Simulation summary

a stack of amorphous ZrO2 between TiN(001) electrodes with 5.2 more O per nm², interface 1 / r2SCAN (remark: one small model of the interface) / N(N–Zr)/A across the electrode/oxide interface 1.7 per nm² / mean length of N-Zr bonds joining the electrode to the oxide 2.61 Å / N(Ti–O)/A across the electrode/oxide interface 13.7 per nm² / mean length of Ti-O bonds joining the electrode to the oxide 1.88 Å